AlBrS (space group No. 59), Be<sub>Al</sub> center
functional: the study of a defect (r2SCAN+rVV10, against HSE06's band edges, with one trapped carrier's self-interaction removed)
impurity formation energy for a Fermi level at the center of the band gap: 0.44 eV

As<sub>2</sub>CdCl<sub>2</sub>Zn<sub>3</sub> (space group No. 26)
functional: r2SCAN+rVV10
ρ<sub>calc</sub>: 4.68 g/cm3
decomposition energy (negative if stable): 22 meV atom⁻¹
atomisation energy per atom: 2.53 eV atom⁻¹

GaN<sub>11</sub>P<sub>6</sub> (space group No. 8)
functional: DFT (r2SCAN)
r2SCAN high-frequency relative permittivity: 4.70

H2TeO4 (space group P21/c)
functional: r2SCAN+D4
modulus of elasticity in shear: 38 GPa
modulus of elasticity: 92 GPa

IrNiSn<sub>2</sub>(101) surface (space group No. 58), NM calculation
functional: r2SCAN+rVV10
specific surface energy: 1.65 J/m²

CaO<sub>6</sub>Ti<sub>4</sub> (space group No. 63)
functional: DFT (r2SCAN)
magnetic moment per atom: 0.00 μ_B/atom

Bi<sub>2</sub>O<sub>12</sub>Rb<sub>2</sub>Si<sub>3</sub> (space group No. 198)
functional: DFT (r2SCAN)
volume per atom: 14.4 A^3/atom

In<sub>22</sub>MoS<sub>6</sub>ScSe<sub>30</sub> (space group No. 8)
functional: r2SCAN+rVV10
ρ<sub>calc</sub>: 5.82 g/cm3
decomposition energy (negative if stable): 94 meV atom⁻¹
atomisation energy per atom: 3.47 eV atom⁻¹
density of states at the Fermi level: 0.00 per eV per atom

S<sub>38</sub>Ta<sub>6</sub>TiV<sub>12</sub>W(011) surface (space group No. 1)
functional: DFT (r2SCAN)
r2SCAN molecular adsorption energy of CH<sub>4</sub>: -0.21 eV

YRhTe (space group F-43m)
functional: r2SCAN+rVV10
volume per atom: 22.6 A^3/atom

Bi<sub>3</sub>SbSr<sub>8</sub>Te<sub>2</sub> (space group No. 1)
functional: r2SCAN+rVV10
magnetic moment per atom: 0.00 μ_B/atom

BaS<sub>2</sub>SeSi (space group No. 62)
functional: DFT (r2SCAN)
volume per atom: 25.6 A^3/atom

FeRhSn (space group No. 216)
functional: DFT (r2SCAN)
magnetic moment per atom: 1.01 μ_B/atom

Ga<sub>3</sub>SnTe<sub>4</sub> (space group No. 12)
functional: r2SCAN+rVV10
magnetic moment per atom: 0.00 μ_B/atom

Mg15AlSi15BAs24P8 (space group P1)
functional: r2SCANh
formation energy: -0.42 eV atom⁻¹

Al<sub>2</sub>NbTi(111) surface (space group No. 65)
functional: DFT (r2SCAN)
work function Φ: 4.09 eV